When Nb$_{5}$Mo$_{3}$ (P4/mmm) is calculated with DFT-r2SCAN, the NN Nb–Mo separation is 2.76 angstrom.
When Eu$_{4}$MgTi$_{3}$O$_{12}$ (P-1) is calculated with DFT-r2SCAN, the average Bader volume per Eu atom is 15.5 Å3, the average Bader volume per Mg atom is 4.3 Å3, the average Bader volume per Ti atom is 6.7 Å3 and the average Bader volume per O atom is 12.4 Å3.
We ran DFT-r2SCAN on Dy$_{2}$PtAl$_{6}$Si$_{4}$ (R-3m) and found that its CIELAB lightness L* is 78, its colour parameter a* is 0.00, its CIELAB b* is 7 and its chroma in the CIE L*a*b* colour space is 7.
We ran r²SCAN+rVV10 on C$_{20}$H$_{14}$N$_{6}$PdS$_{4}$ (P-1) and found that its NN C–H separation is 1.08 angstrom, its NN C–N separation is 1.16 angstrom, its NN C–C separation is 1.37 angstrom, its NN C–S separation is 1.73 angstrom and its NN Pd–S separation is 2.29 angstrom.
We ran DFT-r2SCAN on Pd$_{2}$ZnIn$_{2}$ (P-3m1) and found that its unscreened free-carrier plasma energy ħω_p is 6.58 eV, its lowest principal unscreened plasma frequency is 6.04 eV, its lowest volume plasmon energy E$_{p}$ is 12.35 eV, its −ε$_{1}$/ε$_{2}$ at 633 nm is 0.04, its fraction of incident sunlight absorbed by an opaque specimen is 36 % and its fraction of daylight transmitted by a 10-nm-thick film is 31 %.
When Na$_{2}$LiTl$_{3}$I$_{6}$ (C2/m) is calculated with r²SCAN+rVV10, the mean atomic volume is 36.1 Å³/atom.
We ran r²SCAN+rVV10 on K4(Se2)(SeH)2 (C2/m) and found that its conduction-band effective mass is 0.74 m_0.
When YCo$_{4}$Si (P-6m2) is calculated with DFT-r2SCAN, the intensity reflection coefficient at 450 nm is 53 %, the intensity reflection coefficient at 550 nm is 62 %, the intensity reflection coefficient at 633 nm is 65 % and the intensity reflection coefficient at 650 nm is 65 %.